Simulation summary

Ga2BAs3 (Imm2), -3% biaxial (010) strain at constant perpendicular cell length by GGA-PBE (remark: without LO-TO splitting) → highest zone-center phonon 618 cm⁻¹
In2GaAs3 (Imm2) by PBE+D3 (remark: without LO-TO splitting) → highest zone-center phonon 260 cm⁻¹
Mo4Se5Te3 (Pm) by SevenNet-0+D3(BJ) (machine-learned potential) (remark: without LO-TO splitting) → highest zone-center phonon 319 cm⁻¹
YScLa2O6 (P21/c) by MACE-MPA-0 (machine-learned potential) (remark: without LO-TO splitting) → highest zone-center phonon 599 cm⁻¹